## K2TiOS2 (C2/c)
r²SCAN shifted to the HSE06 gap results
b-axis refractive index at 589 nm: 2.01
n(589 nm) nearly ⊥ bc: 2.18
refractive index n for 589 nm light polarised at 6° to the c axis: 2.58

## hexagonal SbPoCl (#186)
r²SCAN+rVV10 shifted to the HSE06 gap results
ordinary refractive index at 589 nm: 4.85
refractive index nc at 589 nm: 3.71

## La10S19 (P42/n)
r²SCAN shifted to the HSE06 gap results
ordinary refractive index at 589 nm: 3.01
refractive index nc at 589 nm: 2.77

## H2SO4 (P21/c)
r²SCAN+rVV10 shifted to the HSE06 gap results
refractive index n for 589 nm light polarised at 27° to the c axis: 1.54
index of refraction at 45° to the a-axis for a wavelength of 589 nm: 1.59
b-axis refractive index at 589 nm: 1.60

## orthorhombic PdK2O2 (#71)
r²SCAN shifted to the HSE06 gap results
refractive index n along [100] at λ = 589 nm: 2.19
b-axis refractive index at 589 nm: 2.02
refractive index nc at 589 nm: 1.87

## orthorhombic LaBaLiTe3 (#63)
r²SCAN+rVV10 shifted to the HSE06 gap results
refractive index n along [100] at λ = 589 nm: 3.02
b-axis refractive index at 589 nm: 2.86
refractive index nc at 589 nm: 2.89

## β-tungstia (#60)
r²SCAN shifted to the HSE06 gap results
refractive index n along [100] at λ = 589 nm: 2.47
b-axis refractive index at 589 nm: 2.31
refractive index nc at 589 nm: 2.36
experiment: WO3 (P21/c): refractive index = 2.5 (single crystal, 298 K, mean of principal indices, modified Chaulnes method)

## hexagonal La3Ca2Si3O13 (#176)
r²SCAN shifted to the HSE06 gap results
ordinary refractive index at 589 nm: 1.87
refractive index nc at 589 nm: 2.21

## triclinic MnNi2SbO6 (#1)
r²SCAN+U shifted to the HSE06 gap results
index of refraction at 58° to the a-axis for a wavelength of 589 nm: 2.14
refractive index n for 589 nm light polarised at 18° to the c axis: 2.30
index of refraction at 36° to the a-axis for a wavelength of 589 nm: 2.34

## rhombohedral SrCs4H6 (#167)
r²SCAN+rVV10 shifted to the HSE06 gap results
ordinary refractive index at 589 nm: 1.76
refractive index nc at 589 nm: 1.77

## monoclinic BiAc2H3 (#12)
r²SCAN shifted to the HSE06 gap+SOC results
b-axis refractive index at 589 nm: 3.12
index of refraction at 4° to the a-axis for a wavelength of 589 nm: 3.24
n (λ = 589 nm, E nearly ⊥ ab): 4.17

## rhombohedral TiSc2CaO6 (#146)
r²SCAN shifted to the HSE06 gap results
ordinary refractive index at 589 nm: 2.10
refractive index nc at 589 nm: 2.04

## Sr6Co5O15 (C2)
r²SCAN+U shifted to the HSE06 gap results
refractive index n for 589 nm light polarised at 39° to the c axis: 2.28
b-axis refractive index at 589 nm: 2.29
index of refraction at 36° to the a-axis for a wavelength of 589 nm: 2.66

## monoclinic Pu2AcRb3Te6 (#12)
r²SCAN+rVV10 shifted to the HSE06 gap results
n (λ = 589 nm, E nearly ⊥ ab): 2.31
index of refraction at 4° to the a-axis for a wavelength of 589 nm: 2.61
b-axis refractive index at 589 nm: 2.64

## tetragonal ordered Ba0.5Sr0.5CdF4 (#82)
r²SCAN shifted to the HSE06 gap results
ordinary refractive index at 589 nm: 1.54
refractive index nc at 589 nm: 1.53

## monoclinic ErDyCl6 (#5)
r²SCAN+rVV10 shifted to the HSE06 gap results
RI (λ = 589 nm, ⊥ ab plane): 1.74
refractive index n along [100] at λ = 589 nm: 1.77
b-axis refractive index at 589 nm: 1.77

## triclinic Nd2CuS2O14Te2 (#2)
r²SCAN shifted to the HSE06 gap results
refractive index n for 589 nm light polarised at 35° to the c axis: 1.73
refractive index at 589 nm for light polarized at 59° to b: 1.80
index of refraction at 14° to the a-axis for a wavelength of 589 nm: 1.82

## triclinic Sr2CuSe3O9 (#2)
r²SCAN shifted to the HSE06 gap results
refractive index at 589 nm for light polarized at 34° to b: 1.79
index of refraction at 14° to the a-axis for a wavelength of 589 nm: 1.83
refractive index n for 589 nm light polarised at 31° to the c axis: 1.86

## rhombohedral Rb2PbSe2O8 (#166)
r²SCAN shifted to the HSE06 gap results
ordinary refractive index at 589 nm: 1.81
refractive index nc at 589 nm: 1.82

## monoclinic potassium heptafluoroprotactinate(V) (#15)
r²SCAN shifted to the HSE06 gap results
refractive index n for 589 nm light polarised at 6° to the c axis: 1.53
b-axis refractive index at 589 nm: 1.57
n(589 nm) nearly ⊥ bc: 1.57

## orthorhombic gallium sesquioxide (#36)
r²SCAN shifted to the HSE06 gap results
refractive index n along [100] at λ = 589 nm: 1.72
b-axis refractive index at 589 nm: 1.69
refractive index nc at 589 nm: 1.72
experiment: Ga2O3 (β, C2/m): refractive index = 1.9 (approximate, near infrared), refractive index = 1.95 (at 589 nm)

## monoclinic Cd2BiRb3O6 (#12)
r²SCAN shifted to the HSE06 gap results
RI (λ = 589 nm, ⊥ ab plane): 2.00
refractive index n along [100] at λ = 589 nm: 2.08
b-axis refractive index at 589 nm: 2.08

## tetragonal SrRaCl4 (#123)
r²SCAN+rVV10 shifted to the HSE06 gap results
ordinary refractive index at 589 nm: 1.71
refractive index nc at 589 nm: 1.72

## trigonal LiKSeCl6 (#149)
r²SCAN+rVV10 shifted to the HSE06 gap results
ordinary refractive index at 589 nm: 2.16
refractive index nc at 589 nm: 2.12

## orthorhombic strontium cobaltate (#33)
r²SCAN+U shifted to the HSE06 gap results
refractive index n along [100] at λ = 589 nm: 2.75
b-axis refractive index at 589 nm: 2.37
refractive index nc at 589 nm: 2.36

## C12H8Br2N2O2Ru (Pc)
r²SCAN+rVV10 shifted to the HSE06 gap results
refractive index n for 589 nm light polarised at 4° to the c axis: 1.90
n(589 nm) nearly ⊥ bc: 2.01
b-axis refractive index at 589 nm: 2.06

## Zn2InO2(PO4) (C2/c)
r²SCAN shifted to the HSE06 gap results
refractive index n for 589 nm light polarised at 3° to the c axis: 1.81
b-axis refractive index at 589 nm: 1.82
n(589 nm) nearly ⊥ bc: 1.85

## AgV2F11 (I4/mcm)
r²SCAN shifted to the HSE06 gap results
ordinary refractive index at 589 nm: 1.96
refractive index nc at 589 nm: 2.02

## tetragonal ZrCsF5 (#123)
r²SCAN shifted to the HSE06 gap results
ordinary refractive index at 589 nm: 1.45
refractive index nc at 589 nm: 1.41

## trigonal Ag2TlNaTe2 (#164)
r²SCAN+rVV10 shifted to the HSE06 gap results
ordinary refractive index at 589 nm: 3.56
refractive index nc at 589 nm: 3.30

## monoclinic potassium hydrogen pyrosulfate (#14)
r²SCAN shifted to the HSE06 gap results
b-axis refractive index at 589 nm: 1.54
refractive index n for 589 nm light polarised at 31° to the c axis: 1.54
index of refraction at 49° to the a-axis for a wavelength of 589 nm: 1.57

## ScSe2 (C2/m)
r²SCAN shifted to the HSE06 gap results
b-axis refractive index at 589 nm: 3.22
index of refraction at 23° to the a-axis for a wavelength of 589 nm: 3.42
refractive index n for 589 nm light polarised at 32° to the c axis: 4.01